Calculations on hexagonal TaPdS<sub>2</sub> (tantalum palladium sulfide) in P-6m2 with r²SCAN yield a basal-plane resistivity scaling figure of merit (ρ<sub>0λ</sub>) of 16.68 10⁻¹⁶ Ω m² and a bulk resistivity × MFP, c direction of 19.38 10⁻¹⁶ Ω m².
Calculations on tetragonal intermetallic MoNi<sub>2</sub>Ga in P4/mmm with PBEsol yield a basal-plane resistivity scaling figure of merit (ρ<sub>0λ</sub>) of 6.295 10⁻¹⁶ Ω m², a bulk resistivity × MFP, c direction of 9.683 10⁻¹⁶ Ω m², a Poisson's ratio from the Hill-averaged bulk and shear moduli of 0.318, a polycrystalline P-wave velocity of 5.940 km s⁻¹, a transverse elastic wave velocity in the polycrystal of 3.071 km s⁻¹ and a θ<sub>D</sub>^el of 444.0 K.
With r²SCAN, we obtain for fcc Ca in Fm-3m (+3% uniaxial strain along [111]) a basal-plane resistivity scaling figure of merit (ρ<sub>0λ</sub>) of 12.26 10⁻¹⁶ Ω m², a bulk resistivity × MFP, c direction of 14.09 10⁻¹⁶ Ω m², a strain energy of 4.040 meV atom⁻¹ and a σ<sub>uniaxial</sub> (tensile > 0) of 1.096 GPa.
With PBEsol, we obtain for trigonal ScTiN (scandium titanium nitride) in P3m1 a basal-plane resistivity scaling figure of merit (ρ<sub>0λ</sub>) of 14.95 10⁻¹⁶ Ω m² and a bulk resistivity × MFP, c direction of 22.83 10⁻¹⁶ Ω m².